{"compound": "Lu2Ga2P2SbAs", "space_group": "Pmm2", "method": "SevenNet-0 (machine-learned potential)", "minimum optical phonon frequency ω_min at the Γ point (imaginary modes negative) [cm⁻¹]": 11.86}
{"compound": "BN (boron nitride)", "system": "2D slab", "method": "r2SCAN+D3(BJ)-ATM", "minimum optical phonon frequency ω_min at the Γ point (imaginary modes negative) [cm⁻¹]": 828.6}
{"compound": "PdPtSi", "space_group": "P-62m", "method": "PET-OMat-S (machine-learned potential)", "minimum optical phonon frequency ω_min at the Γ point (imaginary modes negative) [cm⁻¹]": 42.61}
{"compound": "InGaAlSb3", "space_group": "Imm2", "system": "under +3% shear between [010] and [100]", "method": "PET-OMat-S (machine-learned potential)", "minimum optical phonon frequency ω_min at the Γ point (imaginary modes negative) [cm⁻¹]": 43.49}
{"compound": "GaAs (gallium arsenide)", "space_group": "R-3m", "method": "DFT (LDA)", "minimum optical phonon frequency ω_min at the Γ point (imaginary modes negative) [cm⁻¹]": 51.04}
{"compound": "WMoO6", "space_group": "P4/nmm", "system": "-0.5% biaxial strain in the (110) plane", "method": "DFT-PBEsol", "minimum optical phonon frequency ω_min at the Γ point (imaginary modes negative) [cm⁻¹]": -213.4}
{"compound": "Li2AgSbBr6", "space_group": "Fm-3m", "method": "SevenNet-l3i5 (machine-learned potential)", "minimum optical phonon frequency ω_min at the Γ point (imaginary modes negative) [cm⁻¹]": -173.1}
{"compound": "V2SiN2S2", "space_group": "P-6m2", "system": "under biaxial strain of -2.4% in the (0001) plane, other dimensions fixed", "method": "DFT-PBE", "minimum optical phonon frequency ω_min at the Γ point (imaginary modes negative) [cm⁻¹]": 155.8}
{"compound": "SnGe3", "space_group": "P-4m2", "system": "biaxially strained by -1% in the (100) plane", "method": "DFT (LDA)", "minimum optical phonon frequency ω_min at the Γ point (imaginary modes negative) [cm⁻¹]": 62.60}
{"compound": "GaAlBi2", "space_group": "P3m1", "method": "DFT (LDA)", "minimum optical phonon frequency ω_min at the Γ point (imaginary modes negative) [cm⁻¹]": 27.63}
{"compound": "LuInGa2O6", "space_group": "P-3m1", "method": "DFT-PBEsol", "minimum optical phonon frequency ω_min at the Γ point (imaginary modes negative) [cm⁻¹]": 77.93}
{"compound": "hexagonal Na3Bi", "space_group": "P63/mmc", "method": "DFT (LDA)", "minimum optical phonon frequency ω_min at the Γ point (imaginary modes negative) [cm⁻¹]": 35.13}